Computed values

Q: What does DD-r²SCANH with spin-orbit coupling give for PbZrO3 (space group R3c)?
A: The calculated band-gap energy is 4.4 eV.

Task: estimate the r2SCAN result for MgAg2Zn (space group P4/mmm).
Answer: net magnetic moment μ 0.0 μB per atom

Task: estimate the r2SCAN result for ZrMnAs (space group P-62m).
Answer: rms group velocity of electrons at the Fermi energy 2.49 10⁵ m/s and ω_p↑² − ω_p↓² (↑ majority spin, ↓ minority spin) 0.0 eV²

Q: What does phonons alone in r²SCAN, at 300 K give for LiPtCu6 (space group P4/mmm)?
A: The electronic mean free path ℓ at T = 300 K calculated with r²SCAN is 30.3 nm.

Task: estimate the r2SCAN result for TlBF4 (space group I41/amd).
Answer: net magnetic moment μ 0.0 μB per atom

Q: What does r2SCAN give for HfAu (space group P4/nmm)?
A: The net magnetic moment μ is 0.0 μB per atom.

Task: estimate the r²SCAN+rVV10 result for ThSbTe (space group P4/nmm).
Answer: atomic volume 30 Å^3/atom

Task: estimate the r2SCAN result for PtTiO4 (space group I41md).
Answer: high-frequency dielectric constant ε_∞ (r2SCAN) 8.39